DFT results

[PBE] AlB2-type ZrB2 (P6/mmm), -3.6% biaxial strain in the (0001) plane: calculated bandgap = 0.00 eV
[HSE06] Sr2ZrRuO6 (I4/m), -3% biaxial strain in the (001) plane (remark: doubtful: the run may have ended in a false, metastable or unconverged electronic or spin state): calculated bandgap = 0.00 eV